Compound & Symmetry & Functional & Lowest zone-center optical phonon frequency (negative if imaginary) [1/cm] & ⟨ε∞⟩ & Zero-frequency electronic refractive index (directional average) \\
\hline
AlCsSe2 & C2/c & GGA-PBEsol & 29.93 & 4.124 & 2.031 \\